Simulation summary

Ga-Zn-O in the amorphous phase (Ga:Zn at. ratio 1:5), O atom (bonded to 1 Ga and 2 Zn; 3.30 Å from the defect) at interstitial H (charge +1; as a hydroxyl; nearest metals Zn at 2.4 Å, Zn at 2.5 Å, Zn at 2.6 Å, Zn at 2.6 Å and Ga at 2.8 Å)
functional: LAK on r2SCAN geometries
remark: such values missed their lab check; a learned potential made the glass
quadrupole coupling C_Q of ¹⁷O: 3.00 MHz

reaction Cu(CH3)* → Cu* + CH3* on Al/Cu-terminated η2-CuAl(001) (axes b < c < a)
functional: rev-vdW-DF2
remark: this method puts whole depositions too far uphill
reaction energy (each species adsorbed separately): 0.09 eV

unpassivated θ-TaN(0001), Ta-terminated, ordered monolayer of the phosphonic acid C8H19O3P (R-PO(OH)2 → RPO3H* + ½ H2, R = octyl), grafting density 3.84 molecules/nm², 2 per simulation cell
functional: r2SCAN+rVV10 on rev-vdW-DF2 geometries
remark: this kind of calculation missed its lab check; such changes were mostly too negative; a head's P has sunk onto the metal, so it's no plain phosphonate; a packing that reacted further is lower, so the layer may not last; a proton has passed between the heads, so the equation gives their average form
change in work function on coating: -2.28 eV

amorphous indium gallium oxide (In:Ga = 1:1 in atomic ratio) with interstitial oxygen, where, in charge state 0, a peroxide bond joins an O lying 2.00 Å from Ga and 2.16 Å from In to an O lying 2.22, 2.34 and 2.53 Å from three In atoms
functional: DFT-HSE06
remark: a learned potential made the glass; not checked against measurements, and a related check on crystals missed; one site in one model; includes a lasting rearrangement of the glass
transition level above valence band (0/-2): 1.55 eV

clean C54-TiSi2(001) slab, surface Si atom (bonded to Si and 4 Ti, and to Mo of the adsorbate; 0.1 Å below the adsorbate-free surface's top heavy atom) beside intact adsorbed MoOCl4, areal coverage of 0.64 per square nanometer
functional: RPBE ΔSCF on r2SCAN+rVV10 geometries
remark: its lab check passed, but had no case like this; the thin slab distorts; the surface is metastable, as it has a lower form; partly dissociated, with a bond stretched by over 18%; at best metastable, as a reacted form is lower
core-level Si 2p3/2 binding energy (from the Fermi level, calibrated to one measured line): 99.24 eV
core-level Si 2p3/2 binding-energy shift (relative to the substrate's own line): 0.16 eV

clean (001)-oriented monoclinic HfO2 surface, Cl atom (in ClF; bonded to F, and to O of the surface) of reacted ClF3 (split into ClF (on O) and 2 × F (on Hf)), areal coverage of 0.95 per square nanometer
functional: r2SCAN on r2SCAN+rVV10 geometries
remark: the surface is metastable, as it has a lower form; other products may be lower
Bader charge of Cl (ground state): 1.12 e

Si2H6 adsorbed on a (110) molybdenum surface already carrying 2.3 acetylacetonate groups per square nanometer, 1.75 nm² cell, acac: acetylacetonate
functional: rev-vdW-DF2
remark: this method missed its lab check on clean surfaces; it may split as it lands; the layer has a lower arrangement that the search missed
adsorption energy (negative if bound): -1.63 eV

In2O3:Re (Ia-3, [Re] = 9.5×10²⁰ cm⁻³, 3.12% of In sites), neutral dopant in a periodic supercell, site coordinated by 6 O, undoped r2SCAN lattice parameters, site symmetry -3, without SOC
functional: LAK on r2SCAN geometries
remark: not checked against measurements
mean energy of the minority-spin Re d level in the conduction band (above the valence band edge): 4.41 eV
bottom of the minority-spin Re d level in the conduction band (above the valence band edge): 4.13 eV
top of the minority-spin Re d level in the conduction band (above the valence band edge): 4.59 eV
filling of the minority-spin Re d level in the conduction band: 0.0 %
share on Re of the minority-spin Re d level in the conduction band: 62 %

trigonal W2C (#162), Hf atom occupying a W lattice site
functional: optB86b-vdW on r2SCAN geometries
remark: not checked against measurements
solution energy (against bulk Hf and bulk W): -1.41 eV

alpha-Al2O3 (#167), Mo atom occupying an Al lattice site, charge -1, spin 1, about C3 symmetry, nucleus: Al with 6 O at 1.85 to 2.00 Å, 3.57 Å from the atom with the most spin, mean of 3 alike
functional: DD-PBE0 on HSE06 geometries
quadrupole coupling eQVzz/h of ²⁷Al: -5.80 MHz
net spin on the atom (in its Voronoi cell): 0.003 electrons

amorphous SiO2 (4.1 OH/nm²), etch step (*O)SiF3 + HF(g) + NH3(g) → *OH + NH3(g) + SiF4(g) (HF breaking the last Si-O back bond, with NH3 as the proton's relay; once the site has reacted with 2 HF), four-coordinate silicon site, initial bond distances 1.57, 1.57 and 1.57 Å to fluorine and 1.59 Å to oxygen, 1.45 nm² cell
functional: r2SCAN+rVV10
remark: one patch of a glass that a learned potential made; one site of one small amorphous model; the saddle covers only a later part of the step; the saddle may be that of another motion; the surface is metastable, as it has a lower form
Si-F distance at the transition state (a bond that the reaction forms): 1.56 Å
N-H distance at the transition state (a bond that the reaction forms): 1.02 Å
O-H distance at the transition state (a bond that the reaction forms): 0.97 Å
F-H distance at the transition state (a bond that the reaction breaks): 5.61 Å
N-H distance at the transition state (a bond that the reaction breaks): 2.23 Å
Si-O distance at the transition state (a bond that the reaction breaks): 2.70 Å

zircon-type HfSiO4, complex of a B atom occupying a Si lattice site and a missing O atom, +2 charge state, S = 1/2, symmetry close to Cs
functional: r2SCAN on HSE06 geometries
net spin on all the B atoms: -0.02 electrons
net spin on all the Hf atoms: -0.01 electrons
net spin on all the O atoms: 1.03 electrons
net spin on all the Si atoms: 0.00 electrons